{"formula": "α-P4S4", "xc": "r²SCAN+rVV10 shifted to the HSE06 gap", "E_onset (direct absorption, α = 1/μm) [eV]": 3.07, "computed onset energy in excess of the band gap E_g [eV]": 0.17, "E_onset (direct absorption, α = 10/μm) [eV]": 3.32, "direct optical absorption coefficient α at λ = 589 nm [per μm]": 0.00, "maximum theoretical PV efficiency for a 0.5-micrometer-thick absorber (direct absorption only) [%]": 3.8}
{"formula": "Ti2(PO4)2(SeO4)", "sg": "Cc", "xc": "r²SCAN shifted to the HSE06 gap", "E_onset (direct absorption, α = 1/μm) [eV]": 4.45, "computed onset energy in excess of the band gap E_g [eV]": 0.10, "E_onset (direct absorption, α = 10/μm) [eV]": 4.60, "direct optical absorption coefficient α at λ = 589 nm [per μm]": 0.00, "maximum theoretical PV efficiency for a 0.5-micrometer-thick absorber (direct absorption only) [%]": 0.0}
{"formula": "K3PbMg2Cl9 (potassium lead magnesium chloride)", "sg": "P-3m1, trigonal", "xc": "r²SCAN shifted to the HSE06 gap + SOC", "E_onset (direct absorption, α = 1/μm) [eV]": 4.60, "computed onset energy in excess of the band gap E_g [eV]": 0.33, "E_onset (direct absorption, α = 10/μm) [eV]": 4.61, "direct optical absorption coefficient α at λ = 589 nm [per μm]": 0.00, "maximum theoretical PV efficiency for a 0.5-micrometer-thick absorber (direct absorption only) [%]": 0.0}
{"formula": "Li4BeN2 (lithium beryllium nitride)", "sg": "R-3m, rhombohedral", "xc": "r²SCAN shifted to the HSE06 gap", "E_onset (direct absorption, α = 1/μm) [eV]": 3.95, "computed onset energy in excess of the band gap E_g [eV]": 0.91, "E_onset (direct absorption, α = 10/μm) [eV]": 4.39, "direct optical absorption coefficient α at λ = 589 nm [per μm]": 0.00, "maximum theoretical PV efficiency for a 0.5-micrometer-thick absorber (direct absorption only) [%]": 0.3}
{"formula": "SrMn(PO4)2", "sg": "P-3, trigonal", "xc": "r²SCAN+U shifted to the HSE06 gap", "E_onset (direct absorption, α = 1/μm) [eV]": 3.56, "computed onset energy in excess of the band gap E_g [eV]": 0.07, "E_onset (direct absorption, α = 10/μm) [eV]": 3.59, "direct optical absorption coefficient α at λ = 589 nm [per μm]": 0.00, "maximum theoretical PV efficiency for a 0.5-micrometer-thick absorber (direct absorption only) [%]": 1.0}
{"formula": "CsK2BSe3", "sg": "Pmmn", "xc": "r²SCAN+rVV10 shifted to the HSE06 gap", "E_onset (direct absorption, α = 1/μm) [eV]": 3.63, "computed onset energy in excess of the band gap E_g [eV]": 0.62, "E_onset (direct absorption, α = 10/μm) [eV]": 4.15, "direct optical absorption coefficient α at λ = 589 nm [per μm]": 0.00, "maximum theoretical PV efficiency for a 0.5-micrometer-thick absorber (direct absorption only) [%]": 0.7}
{"formula": "Cs4HfSe4 (cesium hafnium selenide)", "sg": "I-42m, tetragonal", "xc": "r²SCAN+rVV10 shifted to the HSE06 gap", "E_onset (direct absorption, α = 1/μm) [eV]": 3.71, "computed onset energy in excess of the band gap E_g [eV]": 0.02, "E_onset (direct absorption, α = 10/μm) [eV]": 4.11, "direct optical absorption coefficient α at λ = 589 nm [per μm]": 0.00, "maximum theoretical PV efficiency for a 0.5-micrometer-thick absorber (direct absorption only) [%]": 0.5}
{"formula": "Hg3HfS2Cl6", "sg": "P21/c, monoclinic", "xc": "r²SCAN+rVV10 shifted to the HSE06 gap", "E_onset (direct absorption, α = 1/μm) [eV]": 4.29, "computed onset energy in excess of the band gap E_g [eV]": 0.26, "E_onset (direct absorption, α = 10/μm) [eV]": 4.62, "direct optical absorption coefficient α at λ = 589 nm [per μm]": 0.00, "maximum theoretical PV efficiency for a 0.5-micrometer-thick absorber (direct absorption only) [%]": 0.0}
{"formula": "K2Na2NpS4 (potassium sodium neptunium sulfide)", "sg": "C2/m, monoclinic", "xc": "r²SCAN+rVV10 shifted to the HSE06 gap", "E_onset (direct absorption, α = 1/μm) [eV]": 3.32, "computed onset energy in excess of the band gap E_g [eV]": 0.61, "E_onset (direct absorption, α = 10/μm) [eV]": 3.46, "direct optical absorption coefficient α at λ = 589 nm [per μm]": 0.00, "maximum theoretical PV efficiency for a 0.5-micrometer-thick absorber (direct absorption only) [%]": 3.9}
{"formula": "CrCl3·6H2O", "sg": "C2/c, monoclinic", "xc": "r²SCAN+U+rVV10 shifted to the HSE06 gap", "E_onset (direct absorption, α = 1/μm) [eV]": 5.15, "computed onset energy in excess of the band gap E_g [eV]": 0.59, "E_onset (direct absorption, α = 10/μm) [eV]": 5.92, "direct optical absorption coefficient α at λ = 589 nm [per μm]": 0.00, "maximum theoretical PV efficiency for a 0.5-micrometer-thick absorber (direct absorption only) [%]": 0.0}
{"formula": "SrAg2PbBr6 (strontium silver lead bromide)", "sg": "R-3, rhombohedral", "xc": "r²SCAN+rVV10 shifted to the HSE06 gap", "E_onset (direct absorption, α = 1/μm) [eV]": 4.18, "computed onset energy in excess of the band gap E_g [eV]": 0.17, "E_onset (direct absorption, α = 10/μm) [eV]": 4.27, "direct optical absorption coefficient α at λ = 589 nm [per μm]": 0.00, "maximum theoretical PV efficiency for a 0.5-micrometer-thick absorber (direct absorption only) [%]": 0.0}
{"formula": "Na3TmI6", "sg": "C2", "xc": "r²SCAN+rVV10 shifted to the HSE06 gap", "remark": "4f levels left out", "E_onset (direct absorption, α = 1/μm) [eV]": 4.66, "computed onset energy in excess of the band gap E_g [eV]": 0.22, "E_onset (direct absorption, α = 10/μm) [eV]": 4.80, "direct optical absorption coefficient α at λ = 589 nm [per μm]": 0.00, "maximum theoretical PV efficiency for a 0.5-micrometer-thick absorber (direct absorption only) [%]": 0.0}
{"formula": "Dion–Jacobson layered perovskite KCa2Nb3O10", "sg": "P21/m, monoclinic", "xc": "r²SCAN shifted to the HSE06 gap", "E_onset (direct absorption, α = 1/μm) [eV]": 4.23, "computed onset energy in excess of the band gap E_g [eV]": 0.78, "E_onset (direct absorption, α = 10/μm) [eV]": 5.09, "direct optical absorption coefficient α at λ = 589 nm [per μm]": 0.00, "maximum theoretical PV efficiency for a 0.5-micrometer-thick absorber (direct absorption only) [%]": 0.1}
{"formula": "SrPbBr2F2", "sg": "P4mm, tetragonal", "xc": "r²SCAN shifted to the HSE06 gap + SOC", "E_onset (direct absorption, α = 1/μm) [eV]": 3.89, "computed onset energy in excess of the band gap E_g [eV]": 0.07, "E_onset (direct absorption, α = 10/μm) [eV]": 4.30, "direct optical absorption coefficient α at λ = 589 nm [per μm]": 0.00, "maximum theoretical PV efficiency for a 0.5-micrometer-thick absorber (direct absorption only) [%]": 0.1}
{"formula": "C6H6ClCuNO3", "sg": "P-1, triclinic", "xc": "r²SCAN+rVV10 shifted to the HSE06 gap", "E_onset (direct absorption, α = 1/μm) [eV]": 3.40, "computed onset energy in excess of the band gap E_g [eV]": 0.14, "E_onset (direct absorption, α = 10/μm) [eV]": 4.68, "direct optical absorption coefficient α at λ = 589 nm [per μm]": 0.00, "maximum theoretical PV efficiency for a 0.5-micrometer-thick absorber (direct absorption only) [%]": 1.7}
{"formula": "SO2F2", "sg": "P41212", "xc": "r²SCAN+rVV10 shifted to the HSE06 gap", "E_onset (direct absorption, α = 1/μm) [eV]": 8.57, "computed onset energy in excess of the band gap E_g [eV]": 0.24, "E_onset (direct absorption, α = 10/μm) [eV]": 9.98, "direct optical absorption coefficient α at λ = 589 nm [per μm]": 0.00, "maximum theoretical PV efficiency for a 0.5-micrometer-thick absorber (direct absorption only) [%]": 0.0}